{"formula": "amorphous InGaZnO4", "case": "In atom (bonded to 5 O; to 6 O without the defect; 2.54 Å from the defect) at an O vacancy (charge 0; the missing O was bonded to 1 In, 1 Ga and 1 Zn; nearest metals Zn at 1.7 Å, Ga at 1.7 Å, In at 2.5 Å, Ga at 2.6 Å and In at 2.9 Å)", "xc": "DFT-r2SCAN", "remark": "not checked against measurements; a learned potential made the glass; includes a lasting rearrangement of the glass; with the core hole its sign may differ", "In 1s binding energy shift in the initial-state approximation, relative to the In mean in the pristine film [eV]": 0.51, "initial-state ΔBE(In 1s) vs. the same atom without the defect [eV]": 0.47}